First-principles data

Formula & Symmetry & System & Theory & Remark & Result \\
\hline
CuNiV₂ & P4/mmm & (110) slab, 8.8 Å thick layer & r2SCAN & - & mean density of states in a window of roughly ±0.2 eV centred on EF 1.027 states/eV per atom \\
GeSi₂ & P2/m & Al at the Si position (next to 2 Ge and 2 Si), 1 of 16 replaced & LDA & doubtful: it includes the strain energy of another functional's geometry & substitutional energy 0.74 eV \\
PdRh₄V₅ & P4/mmm & Ni at the Rh position (site 1 of 2), dopant: Ni, 25% & OFR2 & - & mean density of states in a window of roughly ±0.4 eV centred on EF 1.091 states/eV per atom \\
WUB₄ & Cmmm & Hf at the U position, 1 of 4 replaced & HSE06 & doubtful: it includes the strain energy of another functional's geometry & substitutional energy 0.70 eV \\
Zr6MnPb2 & P-62m & - & HISS & - & mean density of states in a window of roughly ±0.4 eV centred on EF 0.697 states/eV per atom \\
Y4NiPd2PtAs4 & Pm & - & PBEsol & - & volume 19.0 Å³ per atom \\
MoWS₄ & - & neutral S on the Mo site in a sheet, calculated in a cell of 24 atoms & PBEsol & - & CBM depth below vacuum 4.97 eV \\
hexagonal BTO & - & Cu at the Ti position (site 1 of 2), 1 of 6 replaced & PBEsol & - & net magnetic moment of the simulation cell (spin only) 1 Bohr magnetons; max. atomic spin moment ms 0.526 Bohr magnetons \\
YZrAs & I4/mmm & neutral Y interstitial, 30-atom cell, from the pure elements & PBEsol & - & ΔEf 4.91 eV \\
iron monosilicide & - & slab cut parallel to the (110) plane, approximately 14 Å thick & PBEsol+SOC & - & electron work function 5.03 eV \\
Ga₂RuV₅ & P4̄m2 & Fe at the vanadium position (site 1 of 2), 1 of 20 replaced & r2SCAN & - & unit cell dimension a 4.690 Å; unit-cell parameter c 4.794 Å; avg. dopant–NN distance (14 neighbors) 2.727 Å; relative variation of the volume per atom -0.914 % \\
hcp barium metal & P6₃/mmc & (101̄0) slab, 7.5 Å thick layer & HSE03 & - & mean density of states in a window of roughly ±0.2 eV centred on EF 2.070 states/eV per atom \\